Computed values

1. N1 V2 Zn1(11-20) surface in R-3m, no. 166, 5.7 Å thick layer: optB88-vdW calculated bandgap energy 0.00 eV
2. Ga2 In1 Sb3(110) surface in C222$_{1}$, no. 20, 12.0 Å thick layer: DFT (PBEsol) mean NN distance 2.802 angstrom, film thickness (nucleus to nucleus) 11.21 angstrom, shortest nearest-neighbor distance 2.710 angstrom
3. Ir3 O12 Sr5 in P-62m, no. 189, point defect Pt$_{Ir}$, 1-in-6 replacement: r2SCAN+D3(BJ) electronic DOS in a window of about ±0.4 eV centered on the Fermi energy 0.486 states/eV per atom
4. Pd1 Pt4 Ti5(110) surface in P4/mmm, no. 123, 5.9 Å thick layer: DFT (PBEsol) surface energy σ 2.31 J m⁻²
5. La1 N1 O2 Ti1 in I2$_{1}$2$_{1}$2$_{1}$, no. 24, point defect Cl$_{O}$ (5-fold site), 25% Cl-doped: r2SCAN meta-GGA cell spin magnetic moment 1 Bohr magnetons, maximum atom-resolved spin moment 0.465 Bohr magnetons
6. Mo3 Ta4(11-20) surface in R3m, no. 160, 9.1 Å thick layer: DFT (PBEsol) surface energy σ 2.85 J m⁻²
7. Zr5RuSb3 in P63/mcm, neutral Sb vacancy, 36-atom cell, from the pure elements: DFT (PBEsol) formation energy E$_{f}$ 3.25 eV
8. Hf1 Se2 in R-3m, no. 166, sheet, 2-layer: HSE06+D3 mean NN distance 2.662 angstrom, vertical distance between the top and bottom atoms 9.649 angstrom, average interlayer spacing 6.534 angstrom
9. Ba3 Bi1 O1 in Pm-3m, no. 221: r2SCAN meta-GGA unit-cell parameter a 5.447 angstrom
10. KNa2Sb in Fm-3m, (110) surface, 5.4 Å film: DFT (PBEsol) CBM depth below vacuum 2.25 eV [measured: KNa2Sb (cubic, Fm-3m): electron affinity 1 eV (p-type photocathode)]
11. Bi2 Ca1 Mn2 in P-3m1, no. 164, neutral point defect Vac$_{Bi}$, calculated in a cell of 30 atoms: rMS-RPBEl cell spin magnetic moment 1 Bohr magnetons, maximum atom-resolved spin moment 4.321 Bohr magnetons
12. Al2 Cr1 Mn1(110) surface in P4mm, no. 99, 6.1 Å thick layer: vdW-DF2 (remark: doubtful: it includes the strain energy of another functional's geometry) surface energy σ 1.32 J m⁻²
13. Rh3Cu3Ag in Cmcm: MACE-MPA-0 (machine-learned potential) V/N 13.9 Å³ per atom
14. W4Sn2TeS7Se4 in P1, far pair: B1WC (remark: doubtful: the cells may differ in a second way, such as a distortion that only some of them made, so their differences needn't come from the stated change) calculated largest eigenvalue gap in the neighborhood of the Fermi level 0.968 eV, calculated HOMO-LUMO energy gap ΔE$_{HL}$ 0.968 eV
15. MoCoSi in F-43m, (110) surface, 3.9 Å film: DFT-LDA (remark: doubtful: it includes the strain energy of another functional's geometry) surface energy σ 2.63 J m⁻²
16. Sn2ZnO3 in Pmn21: rVV10 compression modulus 25 GPa
17. Au1 In2 Ni1 Pd1(11-20) surface in P3m1, no. 156, 4.4 Å thick layer: HSE06 hybrid DFT work function 4.28 eV
18. Mg3NbIr4 in P4/mmm: r2SCAN meta-GGA electronic DOS in a window of about ±0.4 eV centered on the Fermi energy 0.250 states/eV per atom
19. Al3 Au1 Cu1 Ni1 Zr3 in P3, no. 143: r2SCAN+SOC electronic DOS in a window of about ±0.4 eV centered on the Fermi energy 0.458 states/eV per atom
20. CdHgSeTe in Pmc21, (110) surface, 7.7 Å film: r2SCAN meta-GGA calculated bandgap energy 1.34 eV
21. Ca1 La2 N4 Th1 in I4/mmm, no. 139: r2SCAN meta-GGA V/N 17.8 Å³ per atom
22. Ca3RhCu in Pmmn: HISS calculated bandgap energy 0.00 eV
23. Pt1 Ru6 in R-3m, no. 166: r2SCAN-L electronic DOS in a window of about ±0.2 eV centered on the Fermi energy 1.144 states/eV per atom
24. Ag2 Pt3(110) surface in I4/mmm, no. 139, 5.9 Å thick layer: r2SCAN meta-GGA electronic DOS in a window of about ±0.2 eV centered on the Fermi energy 1.019 states/eV per atom